Crystal, System, Method, Remark, Initial-state ΔBE(Zn 1s) vs. the Zn mean in the defect-free film [eV], Initial-state Zn 1s core-level binding energy shift relative to the same atom in the defect-free structure [eV]
amorphous InGaZnO4 with a low mass density of 4.75 g cm⁻³, "Zn atom (bonded to 4 O; 3.53 Å from the defect) at an O vacancy (charge +2; the missing O was bonded to 3 In and 1 Ga; nearest metals In at 2.0 Å, Ga at 2.2 Å, In at 2.4 Å, In at 2.8 Å and Zn at 3.5 Å)", r2SCAN, "not checked against measurements; a learned potential made the glass; without the cell's charged background, about 0.2 eV higher per unit of positive charge; with the core hole its sign may differ", 0.11, -0.07